Simulation summary

optB86b-vdW predicts that In3Se4 (R-3m, no. 166) has an energy of formation of -0.4 eV/atom. r²SCAN gives brannerite-type CeO6Ti2 a density of 4.92 g/cm³, an energy above competing phases of 5 meV/atom and a cohesive energy of 6.83 eV/atom.